Computed values

Calculations on a nearest-neighbor Ge(Ga)–Mg(Ga) pair in hexagonal GaN (charge state 0) with r²SCAN yield a Bader charge on a single N atom at 1.1 Å from the defect centre of -1.71 e, a N Bader charge averaged over 2 atoms located 2.5 Å from the center of the defect of -1.61 e, a N Bader charge averaged over 2 atoms located 2.6 Å from the center of the defect of -1.72 e, a Bader charge on a single Ga atom at 2.7 Å from the defect centre of 1.62 e, a Ga Bader charge averaged over 2 atoms located 2.8 Å from the center of the defect of 1.61 e and a Bader charge on a single N atom at 3.3 Å from the defect centre of -1.61 e.

Calculations on a surface N atom (bonded to 3 Al, and to Ti of the adsorbate; 0.2 Å above the adsorbate-free surface's top heavy atom) beside the adsorbed product of the step Ti(NMe2)4 → Ti(NMe2)3* + NMe2* on clean AlN(10-10) surface (1.08 nm⁻² coverage) with r2SCAN on r2SCAN+rVV10 geometries (remark: the product may have lower forms) yield a N Bader charge (ground state) of -2.13 e and a q_Bader(N) with the core hole (hole charge included) of -1.66 e.